Computed values

Calculations on an O atom (neighbours Ga at 1.96 Å (which has 4 O), Ga at 2.00 Å (4 O), Ga at 2.02 Å (5 O), In at 2.17 Å (5 O); 2.41 Å from the defect) at an O vacancy (charge +2; the missing O was bonded to 1 In, 2 Ga and 1 Zn; nearest metals In at 2.3 Å, Zn at 2.3 Å, Ga at 2.4 Å, Ga at 2.7 Å and Ga at 2.9 Å) in amorphous InGaZnO$_4$ (1 eV line broadening, absolute energy scale set by the measured peak of ZnO) with LAK with a full core hole on r2SCAN geometries (remark: not checked against measurements; a learned potential made the glass; includes a lasting rearrangement of the glass) yield an O K-edge XAS peak cross-section (1st of 3 peaks) of 1.33 Mb, a σ$_{peak}$ (O K-edge, 2nd of 3 peaks) of 0.87 Mb and an O K-edge XANES peak cross-section (peak 3 of 3) of 0.40 Mb.